Computed values

At the PBEsol+DMFT level, TaNb2Mo3 in P2/m shows a largest local d moment surviving at long times in the paramagnet of 0.098 μ_B, a maximum short-time (τ = 0) d-shell moment of 1.763 μ_B and an effective mass enhancement of 1.079.

At the GW (G₀W₀@HSE06) level, orthorhombic PbSnMgTe3 in Imm2, No. 44 (+3% biaxial strain in the (100) plane) shows a calculated direct gap Eg,dir of 1.306 eV.

At the PET-MAD-S 1.6 (machine-learned potential) level, rhombohedral BaLi4Sb2 in R-3m, No. 166 shows a bulk modulus B0 of 29 GPa.

According to mBJ, Li2MgGeS4 in I-4 has a calculated band gap Eg of 4.09 eV.